Calculated properties

Q: What does r²SCAN give for LiCa₆Ni₃O₁₂ [No. 155]?
A: The shear modulus of elasticity is 73 GPa and the E-modulus is 185 GPa.

Q: What does r²SCAN give for TiMo₂N₄ [No. 8]?
A: The shear modulus of elasticity is 175 GPa and the E-modulus is 429 GPa.

Q: What does r²SCAN give for FeO [No. 14]?
A: The shear modulus of elasticity is 40 GPa and the E-modulus is 111 GPa.
Experiment gives FeO (cubic, Fm-3m) a shear modulus of 46.8 GPa (single crystal, isotropic average, zero-pressure intercept of linear fit below 4.7 GPa, GHz ultrasonic interferometry).

Task: estimate the r2SCAN+U result for Fe3O4 [C2/m].
Answer: shear modulus of elasticity 66 GPa and E-modulus 177 GPa
As measured, Fe3O4 (cubic, Fd-3m) has a Young's modulus of 230 GPa (polycrystal, 293 K). As measured, Fe3O4 (magnetite, inverse spinel, Fd-3m) has a shear modulus of 60.3 GPa (single crystal, Voigt-Reuss-Hill average from single-crystal constants, GHz ultrasonic interferometry).

Q: What does r²SCAN give for Nd₂Mn₂AlGeSi₂ [No. 38]?
A: The shear modulus of elasticity is 64 GPa and the E-modulus is 154 GPa.

Q: What does r²SCAN give for Li₂GeIrO₆ [No. 34]?
A: The shear modulus of elasticity is 75 GPa and the E-modulus is 189 GPa.

Q: What does r²SCAN give for WBe₂C₂ [No. 164]?
A: The shear modulus of elasticity is 228 GPa and the E-modulus is 538 GPa.

Q: What does r²SCAN give for CaGe₂Br₆ [No. 162]?
A: The shear modulus of elasticity is 12 GPa and the E-modulus is 33 GPa.

Task: estimate the r²SCAN result for Nb₂Mn₃Ge [No. 194].
Answer: shear modulus of elasticity 101 GPa and E-modulus 241 GPa

Task: estimate the r²SCAN result for Ti₂MoFe₆ [No. 194].
Answer: shear modulus of elasticity 92 GPa and E-modulus 232 GPa

Q: What does r²SCAN give for BiMnO₄ [No. 141]?
A: The shear modulus of elasticity is 37 GPa and the E-modulus is 101 GPa.

Task: estimate the r²SCAN result for Sr₂AsI [No. 166].
Answer: shear modulus of elasticity 18 GPa and E-modulus 46 GPa

Q: What does r²SCAN give for MgTcB4 [Cmmm]?
A: The shear modulus of elasticity is 145 GPa and the E-modulus is 355 GPa.

Q: What does r²SCAN give for Rb3K(BF4)4 [P21/m]?
A: The shear modulus of elasticity is 7 GPa and the E-modulus is 18 GPa.

Q: What does r2SCAN+U give for FeCr₃O₆ [No. 146]?
A: The shear modulus of elasticity is 115 GPa and the E-modulus is 295 GPa.

Task: estimate the r2SCAN+rVV10 result for NaPtIn₂ [No. 225].
Answer: shear modulus of elasticity 30.1 GPa and E-modulus 81 GPa

Q: What does r²SCAN give for RuOs₂O₆ [No. 136]?
A: The shear modulus of elasticity is 107 GPa and the E-modulus is 286 GPa.

Task: estimate the r2SCAN+U result for MgInMoO4 [Imma].
Answer: shear modulus of elasticity 52 GPa and E-modulus 140 GPa

Task: estimate the r2SCAN+U result for NiVO(AsO4) [Pnma].
Answer: shear modulus of elasticity 68 GPa and E-modulus 177 GPa

Q: What does r²SCAN give for Ti4ZnN2 [Cmcm]?
A: The shear modulus of elasticity is 124 GPa and the E-modulus is 306 GPa.

Task: estimate the r²SCAN result for TaCo₃ [No. 194].
Answer: shear modulus of elasticity 106 GPa and E-modulus 272 GPa

Task: estimate the r²SCAN result for Ir₂VO₆ [No. 136].
Answer: shear modulus of elasticity 111 GPa and E-modulus 293 GPa

Task: estimate the r²SCAN result for BaPt₃O₄ [No. 223].
Answer: shear modulus of elasticity 75 GPa and E-modulus 198 GPa

Task: estimate the r²SCAN result for FeAlSi [No. 64].
Answer: shear modulus of elasticity 84 GPa and E-modulus 203 GPa

Task: estimate the r²SCAN result for Mg₂ScV₃N₆ [No. 12].
Answer: shear modulus of elasticity 175 GPa and E-modulus 420 GPa

Q: What does r2SCAN+rVV10 give for In₂WO₆ [No. 150]?
A: The shear modulus of elasticity is 65 GPa and the E-modulus is 172 GPa.

Q: What does r²SCAN give for WPt₃ [No. 139]?
A: The shear modulus of elasticity is 122 GPa and the E-modulus is 324 GPa.

Task: estimate the r2SCAN+U result for Cs₄Na₂Cu₅AlF₂₄ [No. 2].
Answer: shear modulus of elasticity 23 GPa and E-modulus 60 GPa

Q: What does GGA-PBEsol give for Ti₅Co₆Ni₂Cu₂In₅ [No. 119]?
A: The shear modulus of elasticity is 58 GPa and the E-modulus is 156 GPa.

Q: What does r²SCAN give for hexagonal NiS?
A: The shear modulus of elasticity is 51 GPa and the E-modulus is 133 GPa.

Task: estimate the r²SCAN result for TiAlB₄ [No. 71].
Answer: shear modulus of elasticity 192 GPa and E-modulus 449 GPa

Task: estimate the r2SCAN+rVV10 result for NbV2Se2 [P-3].
Answer: shear modulus of elasticity 34 GPa and E-modulus 87 GPa